Compound & Symmetry & System & Method & Remark & ΔE_f [eV] \\
\hline
ZrZn3 & #194 & neutral Zn-on-Zr antisite defect, supercell size: 24 atoms, chemical potential limit: Zn-rich & PET-MAD-S 1.6 (machine-learned potential) & - & 0.6 \\
HfRh2Ga & #139 & neutral Hf vacancy defect, supercell size: 32 atoms, reference: pure elements & hybrid DFT (HSE06) & doubtful: it includes the strain energy of another functional's geometry & 4.1 \\
LaYCN2O2 & #156 & neutral O vacancy defect (next to 1 La and 3 Y), supercell size: 28 atoms, reference: pure elements & DFT-LDA & doubtful: it includes the strain energy of another functional's geometry & 7.0 \\
rhombohedral NaN3 & - & neutral Na vacancy defect, supercell size: 32 atoms, chemical potential limit: N-rich & DFT (r2SCAN) & - & 3.8 \\
Cu2GeSe3 & #157 & neutral Ge vacancy defect, supercell size: 36 atoms, reference: pure elements & PET-OMAD-S (machine-learned potential) & - & 0.4 \\
Mg2Pd & #141 & neutral Mg vacancy defect (6-fold site), supercell size: 48 atoms, chemical potential limit: Mg-rich & hybrid DFT (HSE06) & doubtful: it includes the strain energy of another functional's geometry & 1.7 \\
La5Co2Ge & #69 & neutral Ge-on-Co antisite defect, supercell size: 32 atoms, reference: pure elements & MACE-MPA-0 (machine-learned potential) & - & -1.6 \\
Sr6AgIn & #12 & neutral H interstitial, supercell size: 32 atoms, reference: pure elements & MS0 & doubtful: it includes the strain energy of another functional's geometry & -0.8 \\
Nb4ZnSnC2 & #187 & neutral Zn-on-Sn antisite defect, supercell size: 32 atoms, reference: pure elements & DFT (PBEsol) & doubtful & -0.2 \\
FeNi14Si & #123 & neutral H interstitial, supercell size: 32 atoms, reference: pure elements & MACE-MPA-0 (machine-learned potential) & - & -0.1 \\
GaAl6N3P4 & R3m & neutral Ga-on-Al antisite (site 5 of 6), 42-atom cell, from the pure elements & hybrid DFT (HSE06) & doubtful: it includes the strain energy of another functional's geometry & 0.5 \\
Ti3Ni4Ge2Si2 & #12 & neutral H interstitial, supercell size: 33 atoms, reference: pure elements & hybrid DFT (HSE06) & doubtful: it includes the strain energy of another functional's geometry & 0.8 \\
Co3Pt5 & Cmmm & neutral Co vacancy (next to 4 Co and 8 Pt), 32-atom cell, Co-rich & DFT (r2SCAN) & - & 1.5 \\
K2SCl6 & #225 & neutral Cl vacancy defect, supercell size: 36 atoms, reference: pure elements & DFT-LDA & doubtful: it includes the strain energy of another functional's geometry & 1.7 \\
Mg3Y3IrPt2 & #157 & neutral Pt vacancy defect, supercell size: 27 atoms, reference: pure elements & MACE-MPA-0 (machine-learned potential) & - & 3.0 \\
VGe2 & I4/mmm & neutral V vacancy, 27-atom cell, V-rich & hybrid DFT (HSE06) & doubtful: it includes the strain energy of another functional's geometry & 3.2 \\
W2Ru3Ir3 & #6 & neutral Ir vacancy defect (site 2 of 3), supercell size: 32 atoms, reference: pure elements & hybrid DFT (HSE06) & doubtful: it includes the strain energy of another functional's geometry & 4.4 \\
ZrRuAl & #157 & neutral Zr-on-Al antisite defect, supercell size: 27 atoms, reference: pure elements & rev-vdW-DF2 & doubtful: it includes the strain energy of another functional's geometry & 1.0 \\
Sr2RhNi3Sb4 & #115 & neutral Ni vacancy defect (4-fold site), supercell size: 30 atoms, reference: pure elements & DFT (PBEsol) & - & 0.4 \\
Mg2Al2Se3Te2 & #164 & neutral Te vacancy defect, supercell size: 63 atoms, reference: pure elements & DFT (r2SCAN) & doubtful: it includes the strain energy of another functional's geometry & 3.0 \\
Sc8P3S4 & #12 & neutral P vacancy defect (site 2 of 2), supercell size: 30 atoms, reference: pure elements & hybrid DFT (HSE06) & doubtful: it includes the strain energy of another functional's geometry & 3.8 \\
Sr2ScSbO6 & #12 & neutral O vacancy defect (5-fold site), supercell size: 30 atoms, reference: pure elements & MACE-MPA-0+D3(BJ) (machine-learned potential) & - & 4.9 \\
SnGe3Si10 & #160 & neutral Si vacancy defect (site 4 of 10), supercell size: 42 atoms, reference: pure elements & SevenNet-0 (machine-learned potential) & - & 0.3 \\
Ti7Al & #225 & neutral Ti vacancy defect (next to 12 Ti), supercell size: 32 atoms, chemical potential limit: Al-rich & BEEF-vdW & - & 1.6 \\